Computed values

La3MoN5 (I4/mcm), (100) surface, ending in La over 2 N, from the bulk band edges by r2SCAN meta-GGA => ionization energy 1.86 eV
wolframite-type MgMoO$_4$(001) surface (P2/c), outermost layer O, subsurface O, from the bulk band edges by r2SCAN meta-GGA => ionization energy 8.28 eV
CrF$_6$Nb(001) surface (I4/mmm), outermost layer F, subsurface CrNbF$_4$, from the bulk band edges by HSE06 hybrid DFT => ionization energy 6.09 eV
CaReO4Cl·2H2O (Cmcm), (110) surface, ending in O over Cl, from the bulk band edges by HSE06 hybrid DFT => ionization energy 8.46 eV
La2CoFeO6 (R-3), (10-11) surface, ending in half a plane of Co over O, from the bulk band edges by r2SCAN+U => ionization energy 4.57 eV
KS$_2$Sm(0001) surface (R-3m), outermost layer half a plane of K, subsurface S, from the bulk band edges by HSE06 hybrid DFT (remark: 4f levels left out) => ionization energy 2.68 eV
Tutton salt Tl$_2$Zn(SO$_4$)$_2$·6H$_2$O(100) surface, outermost layer O, subsurface O and TlH, from the bulk band edges by HSE06 hybrid DFT => ionization energy 7.65 eV
YAM (Al$_2$O$_9$Y$_4$), (20-1) slab, outermost layer half a plane of AlO$_2$, subsurface half a plane of Y$_4$O$_5$, half a plane of AlO$_2$ and AlO$_2$, from the bulk band edges by HSE06 hybrid DFT => ionization energy 6.94 eV
Ca$_2$O$_2$S$_2$Sn(111) surface (C2/m), outermost layer O, subsurface S, from the bulk band edges by HSE06 hybrid DFT => ionization energy 5.82 eV
As$_2$Ca$_2$OSr$_2$(116) surface (I4/mmm), outermost layer half a plane of Sr$_2$O, subsurface As, from the bulk band edges by r2SCAN+rVV10 => ionization energy 3.69 eV
N$_3$WY(010) surface (Ama2), outermost layer N, subsurface W, from the bulk band edges by HSE06 hybrid DFT => ionization energy 6.24 eV
Ba$_2$InS$_5$Sc(010) surface (Cmc2$_1$), outermost layer S, subsurface InS, from the bulk band edges by r2SCAN+rVV10 => ionization energy 6.22 eV
FHoO(01-12) surface (R-3m), outermost layer OF, subsurface Ho, from the bulk band edges by HSE06 hybrid DFT (remark: 4f levels left out) => ionization energy 7.65 eV
S$_3$SeZn$_4$(100) surface (P-43m), outermost layer half a plane of Zn, subsurface 2 S, from the bulk band edges by r2SCAN meta-GGA => ionization energy 5.79 eV
Cu$_3$SeTe$_3$V(0001) surface (R3m), outermost layer 3 Cu, subsurface Se, from the bulk band edges by HSE06 hybrid DFT => ionization energy 6.06 eV
Fe2ScF9 (P-3m1), (10-10) surface, ending in half a plane of F over FeF, 2 F and ScF, from the bulk band edges by HSE06 hybrid DFT => ionization energy 11.79 eV